Within r²SCAN+rVV10, LaPtH4 (space group Immm) is found to have a formation energy from the elements of -0.63 eV/atom.
NaAuTe (space group Pmma) was studied in r²SCAN, where its formation energy from the elements equals -0.61 eV/atom.
lutetium arsenate (LuAsO4) (space group Cmcm) was studied in r²SCAN, where its formation energy from the elements equals -2.46 eV/atom.
Within r²SCAN+rVV10, reedmergnerite (NaSi3BO8) is found to have a formation energy from the elements of -2.90 eV/atom.